Within rVV10, Na2ScO6Br (R-3, rhombohedral) is found to have a mean atomic volume of 11 Å³/atom.

B20 PtAl (+3.6% strain along [111], no Poisson relaxation) was studied in AM05, where its density of states N(E) averaged over approximately EF ± 0.2 eV equals 0.217 states/eV per atom, its strain energy equals 16.26 meV/atom and its uniaxial stress (+ tensile, − compressive) equals 9.771 GPa.

Within B3PW91, Sc2InN3 (Immm, orthorhombic) (P = 5 GPa) is found to have a calculated band gap of 2.6 eV.

Within HSE06, Y2VIr3 (R-3m, rhombohedral) is found to have a mean atomic volume of 18 Å³/atom.